PBEsol ΔSCF on r2SCAN+rVV10 geometries run on a-Al2O3 with OH coverage of 7.2 nm⁻², surface Al atom (bonded to 5 O, and to S of the adsorbate; 2.0 Å below the adsorbate-free surface's top heavy atom) beside intact adsorbed MeSH, at a coverage of 0.90/nm² (remark: its lab check passed, but had no case like this; one small patch, and a learned potential made the glass; the surface is metastable, as it has a lower form; its calibration, in a metal, may not carry over) finished: Al 2p3/2 core-electron binding energy (CEBE) from the adsorbate-free substrate's vacuum level on a scale anchored to one measured line = 79.52 eV